{"formula": "aqueous cleavage of the Si-O bond of Si(OH)2-O in the ring Si(OH)2O(SiH2O)2 (a cluster model of strained SiO2) by OH⁻ with N(CH3)4⁺", "case": "associative route in 1 M pre-associated etchant with 3 extra explicit solvent waters", "xc": "PBE0-D3(BJ)/SMD//B3LYP-D4", "remark": "this method missed its lab check; the change with temperature is unreliable", "decadic logarithm of the Eyring–Polanyi rate per bond in s⁻¹ at 80 °C with the pre-formed etchant complex at 1 mol dm⁻³": 3.9}
{"formula": "Al–Sb bond scission in Al(OH)2(H2O)-SbH2, a molecular model of AlSb, via acidic hydrolysis with H3O⁺ in water", "case": "extra explicit H2O: 3, etchant: 1 mol/L, reaction type: hydrolysis", "xc": "ωB97M-V/C-PCM//B3LYP-D4", "remark": "this method missed its lab check; the change with temperature is unreliable; the metal has fewer neighbors than in many solids, so may react far more easily than its film; the metal may hold too few waters; ωB97M-V's barriers on metals are below measured ones", "common logarithm of the transition-state theory (TST) rate per bond per second in 1 molar etchant at 80 °C": 8.5, "common logarithm of the transition-state theory (TST) rate per bond per second in 1 molar etchant at 160 °C": 7.6}
{"formula": "Zr-O bond breaking by F⁻(aq) in ZrO2 modeled as a Zr(OH)3-OZr(OH)3 cluster", "case": "6 extra explicit H2O, [etchant] = 1 M, incoming ligand coordinates to the metal first", "xc": "r2SCAN-D4/SMD//B3LYP-D4", "remark": "this method missed its lab check; the change with temperature is unreliable; the metal has fewer neighbors than in many solids, so may react far more easily than its film; the metal may hold too few waters; ωB97M-V's barriers on metals are below measured ones; forms with a further bridge, which can be much lower, were left out", "common logarithm of the transition-state theory (TST) rate per bond per second in 1 molar etchant at 80 °C": 5.6}
{"formula": "oxidative attack of aqueous HO2⁻ on the Ga–P bond of the Ga(OH)2(H2O)–PH2 cluster model of GaP", "case": "with 3 extra water molecules treated explicitly, 1 mol L⁻¹ etchant, oxidation via a multistep mechanism", "xc": "ωB97M-V/C-PCM//B3LYP-D4", "remark": "this method missed its lab check; probably too high, as this functional overestimates saddles with a long O-O bond; the metal has fewer neighbors than in many solids, so may react far more easily than its film; the metal may hold too few waters; ωB97M-V's barriers on metals are below measured ones", "common logarithm of the transition-state theory (TST) rate per bond per second in 1 molar etchant at 25 °C": -8.7}
{"formula": "aqueous-phase oxidation of the Ge-Ge bond of GeH2(GeH3)-GeH3 (Ge cluster model) by H2O2 + HF", "case": "3 more explicit waters, c(etchant) = 1 mol/L, etchant preassembled, oxidation in one step", "xc": "ωB97M-V/C-PCM//B3LYP-D4", "remark": "this method missed its lab check; the change with temperature is unreliable; B3LYP-D4 and ωB97M-V disagree, so the saddle may be misplaced; probably too high, as this functional overestimates saddles with a long O-O bond; ωB97M-V's barriers for Ge and SiGe are far above those from measured etch rates", "decadic logarithm of the Eyring–Polanyi rate per bond in s⁻¹ at 80 °C with the pre-formed etchant complex at 1 mol dm⁻³": -13.3}
{"formula": "hydrolysis of the Si–O bond in Si(OH)3-OSn(OH)3 (tin silicate cluster model) by water in aqueous solution", "case": "model with 3 extra explicit waters, reacting associatively in pure water", "xc": "r2SCAN-D4/SMD//B3LYP-D4", "remark": "this method missed its lab check; the change with temperature is unreliable; the metal has fewer neighbors than in many solids, so may react far more easily than its film; the metal may hold too few waters; forms with a further bridge, which can be much lower, were left out", "log10 of the pseudo-first-order Eyring rate constant per bond in s⁻¹ at 80 °C in pure water": 3.8, "log10 of the pseudo-first-order Eyring rate constant per bond in s⁻¹ at 160 °C in pure water": 5.6}
{"formula": "Ga–N bond cleavage by aqueous H3PO4 in [Ga(OH)3–NH2]⁻ (a cluster model of GaN in alkaline solution)", "case": "3 extra explicit H2O, [etchant] = 1 M, incoming ligand coordinates to the metal first", "xc": "ωB97M-V/C-PCM//B3LYP-D4", "remark": "this method missed its lab check; the change with temperature is unreliable; the metal has fewer neighbors than in many solids, so may react far more easily than its film; the metal may hold too few waters; ωB97M-V's barriers on metals are below measured ones", "common logarithm of the transition-state theory (TST) rate per bond per second in 1 molar etchant at 80 °C": 10.3, "common logarithm of the transition-state theory (TST) rate per bond per second in 1 molar etchant at 160 °C": 10.9}
{"formula": "aqueous cleavage of the Si-O bond of Si(OH)3-OB(OH)3⁻ (a cluster model of borosilicate glass) by H3PO4 with H3O⁺", "case": "associative route in 1 M pre-associated etchant with 3 extra explicit solvent waters", "xc": "ωB97M-V/C-PCM//B3LYP-D4", "remark": "this method missed its lab check; the change with temperature is unreliable", "decadic logarithm of the Eyring–Polanyi rate per bond in s⁻¹ at 80 °C with the pre-formed etchant complex at 1 mol dm⁻³": 4.3, "decadic logarithm of the Eyring–Polanyi rate per bond in s⁻¹ at 160 °C with the pre-formed etchant complex at 1 mol dm⁻³": 5.7}
{"formula": "Ge-S bond oxidation in an aqueous medium with H2O2 as the oxidizing agent (GeS2 represented by a GeH2(OH)-SGeH3 cluster)", "case": "with 3 extra water molecules treated explicitly, 1 mol L⁻¹ etchant, oxidation via a multistep mechanism", "xc": "ωB97M-V/SMD//B3LYP-D4", "remark": "this method missed its lab check; the change with temperature is unreliable; B3LYP-D4 and ωB97M-V disagree, so the saddle may be misplaced; probably too high, as this functional overestimates saddles with a long O-O bond", "common logarithm of the transition-state theory (TST) rate per bond per second in 1 molar etchant at 80 °C": -11.8}
{"formula": "the aqueous cleavage of the Si-C bond of SiF3-CH2F (a cluster model of a low-k film, as made or after a plasma) by OH⁻", "case": "3 further explicit waters, etchant at 1 mol/L, associative path", "xc": "ωB97M-V/C-PCM//B3LYP-D4", "remark": "this method missed its lab check; the change with temperature is unreliable", "common logarithm of the transition-state theory (TST) rate per bond per second in 1 molar etchant at 80 °C": -6.3}
{"formula": "attack of two HF molecules in water that cleaves the In–O bond of In(OH)2(H2O)-OIn(OH)2(H2O) (a molecular model of In2O3)", "case": "1 M pre-complexed etchant, +3 explicit H2O, new metal-ligand bond forms first", "xc": "ωB97M-V/C-PCM//B3LYP-D4", "remark": "this method missed its lab check; the metal has fewer neighbors than in many solids, so may react far more easily than its film; the metal may hold too few waters; ωB97M-V's barriers on metals are below measured ones; forms with a further bridge, which can be much lower, were left out", "decadic logarithm of the Eyring–Polanyi rate per bond in s⁻¹ at 25 °C with the pre-formed etchant complex at 1 mol dm⁻³": 4.3}
{"formula": "aqueous-phase scission of the silicon–oxygen bond in SiF3-OSiH3 (a molecular model for SiO2) by the OH⁻ ion", "case": "6 additional explicit water molecules, 1 M etchant, associative mechanism", "xc": "PBE0-D3(BJ)/SMD//B3LYP-D4", "remark": "this method missed its lab check; the change with temperature is unreliable", "common logarithm of the transition-state theory (TST) rate per bond per second in 1 molar etchant at 80 °C": 4.9}
{"formula": "aqueous cleavage of the Si-C bond of SiF3-CH2F (a cluster model of a low-k film, as made or after a plasma) by water", "case": "model with 3 extra explicit waters, reacting associatively in pure water", "xc": "ωB97M-V/C-PCM//B3LYP-D4", "remark": "this method missed its lab check; the change with temperature is unreliable", "log10 of the pseudo-first-order Eyring rate constant per bond in s⁻¹ at 80 °C in pure water": -9.1, "log10 of the pseudo-first-order Eyring rate constant per bond in s⁻¹ at 160 °C in pure water": -6.5}
{"formula": "Si-O scission by HF2⁻(aq) in SiF3-OGa(OH)2(H2O) (Ga silicate cluster)", "case": "3 additional explicit water molecules, 1 M etchant, associative mechanism", "xc": "PBE0-D3(BJ)/SMD//B3LYP-D4", "remark": "this method missed its lab check; the change with temperature is unreliable; the metal has fewer neighbors than in many solids, so may react far more easily than its film; the metal may hold too few waters; forms with a further bridge, which can be much lower, were left out", "common logarithm of the transition-state theory (TST) rate per bond per second in 1 molar etchant at 80 °C": 6.4}
{"formula": "Si–C bond cleavage by aqueous HF2⁻ in the low-k organosilicate cluster model Si(OH)3-CH3", "case": "1 extra explicit H2O, 1 M etchant, associative mechanism", "xc": "ωB97M-V/C-PCM//B3LYP-D4", "remark": "this method missed its lab check; the change with temperature is unreliable; B3LYP-D4 and ωB97M-V disagree, so the saddle may be misplaced; with so few waters the barrier may be far off", "common logarithm of the transition-state theory (TST) rate per bond per second in 1 molar etchant at 80 °C": -11.5}
{"formula": "the aqueous cleavage of the Si-O bond of Si(OH)F2-OSiH3 (a cluster model of SiO2) by water", "case": "1 further explicit water, in pure water, associative path", "xc": "DLPNO-CCSD(T)/CBS//B3LYP-D4 plus ωB97M-V/SMD solvation", "remark": "this method missed its lab check; the change with temperature is unreliable", "log10 of the pseudo-first-order Eyring rate constant per bond in s⁻¹ at 80 °C in pure water": 0.3, "log10 of the pseudo-first-order Eyring rate constant per bond in s⁻¹ at 160 °C in pure water": 1.2}
{"formula": "hydrolysis of the In–As bond in the InAs cluster model In(OH)2(H2O)-AsH2 by H2O in aqueous solution", "case": "hydrolysis, 1 extra explicit water, pure water", "xc": "r2SCAN-D4/SMD//B3LYP-D4", "remark": "this method missed its lab check; the change with temperature is unreliable; the metal has fewer neighbors than in many solids, so may react far more easily than its film; the metal may hold too few waters; ωB97M-V's barriers on metals are below measured ones", "log10 of the pseudo-first-order Eyring rate constant per bond in s⁻¹ at 80 °C in pure water": -1.0, "log10 of the pseudo-first-order Eyring rate constant per bond in s⁻¹ at 160 °C in pure water": 0.4}
{"formula": "Y-O bond breaking by F⁻(aq) in Y2O3 modeled as an Y(OH)2(H2O)-OY(OH)2(H2O) cluster", "case": "3 extra explicit H2O, [etchant] = 1 M, incoming ligand coordinates to the metal first", "xc": "ωB97M-V/C-PCM//B3LYP-D4", "remark": "this method missed its lab check; the change with temperature is unreliable; rough, as its top isn't a saddle; the metal has fewer neighbors than in many solids, so may react far more easily than its film; the metal may hold too few waters; ωB97M-V's barriers on metals are below measured ones; forms with a further bridge, which can be much lower, were left out", "common logarithm of the transition-state theory (TST) rate per bond per second in 1 molar etchant at 80 °C": 8.5}
{"formula": "the aqueous cleavage of the Sn-O bond of Sn(OH)3-OGa(OH)2(H2O) (a cluster model of an oxide of In, Ga, Zn or Sn, such as IGZO or ITO) by oxalic acid", "case": "3 further explicit waters, etchant at 1 mol/L, a path on which the metal first binds the new group", "xc": "r2SCAN-D4/SMD//B3LYP-D4", "remark": "this method missed its lab check; rough, as its top isn't a saddle; the metal has fewer neighbors than in many solids, so may react far more easily than its film; the metal may hold too few waters; ωB97M-V's barriers on metals are below measured ones; forms with a further bridge, which can be much lower, were left out", "common logarithm of the transition-state theory (TST) rate per bond per second in 1 molar etchant at 25 °C": 3.2}
{"formula": "aqueous cleavage of the Si-O bond of Si(OH)2F-OH by F⁻ with NH4⁺", "case": "associative route in 1 M pre-associated etchant with 3 extra explicit solvent waters", "xc": "LC-ωPBE-D3(BJ)/SMD//B3LYP-D4", "remark": "this method missed its lab check; the change with temperature is unreliable", "decadic logarithm of the Eyring–Polanyi rate per bond in s⁻¹ at 80 °C with the pre-formed etchant complex at 1 mol dm⁻³": 3.0}
{"formula": "the aqueous cleavage of the Ti-O bond of Ti(OH)3-OTi(OH)3 (a cluster model of TiO2) by NH2OH (by its O)", "case": "3 further explicit waters, etchant at 1 mol/L, a path on which the metal first binds the new group", "xc": "r2SCAN-D4/SMD//B3LYP-D4", "remark": "this method missed its lab check; the change with temperature is unreliable; the metal has fewer neighbors than in many solids, so may react far more easily than its film; the metal may hold too few waters; ωB97M-V's barriers on metals are below measured ones; forms with a further bridge, which can be much lower, were left out", "common logarithm of the transition-state theory (TST) rate per bond per second in 1 molar etchant at 80 °C": 6.1}
{"formula": "aqueous cleavage of the Si-Si bond of SiF3-SiH2PH2 (a cluster model of phosphorus-doped silicon) by HF2⁻", "case": "3 additional explicit water molecules, 1 M etchant, associative mechanism", "xc": "DLPNO-CCSD(T)/CBS//B3LYP-D4 plus ωB97M-V/SMD solvation", "remark": "this method missed its lab check; the change with temperature is unreliable", "common logarithm of the transition-state theory (TST) rate per bond per second in 1 molar etchant at 80 °C": 3.8}
{"formula": "the aqueous cleavage of the Si-Cl bond of Si(SiH3)3-Cl (a cluster model of silicon after a halogen's etch) by acid hydrolysis with H3O⁺", "case": "no further explicit waters, etchant at 1 mol/L, direct path with no adduct", "xc": "ωB97M-V/C-PCM//B3LYP-D4", "remark": "this method missed its lab check; the change with temperature is unreliable; with so few waters the barrier may be far off", "common logarithm of the transition-state theory (TST) rate per bond per second in 1 molar etchant at 80 °C": -13.3, "common logarithm of the transition-state theory (TST) rate per bond per second in 1 molar etchant at 160 °C": -9.5}
{"formula": "the aqueous cleavage of the Sn-O bond of Sn(OH)3-OSn(OH)3 (a cluster model of SnO2) by HF2⁻", "case": "4 further explicit waters, etchant at 1 mol/L, a path on which the metal first binds the new group", "xc": "LC-ωPBE-D3(BJ)/SMD//B3LYP-D4", "remark": "this method missed its lab check; the change with temperature is unreliable; the metal has fewer neighbors than in many solids, so may react far more easily than its film; the metal may hold too few waters; ωB97M-V's barriers on metals are below measured ones; forms with a further bridge, which can be much lower, were left out", "common logarithm of the transition-state theory (TST) rate per bond per second in 1 molar etchant at 80 °C": 4.8}